Simulation summary

Formula	Space group	Case	Method	Result
KZnP(11-22)	P63/mmc	-	r2SCAN	specific surface energy 0.57 J m-2
Bi3Ir3O11	Pn-3	(111) surface	r2SCAN	WF 5.37 eV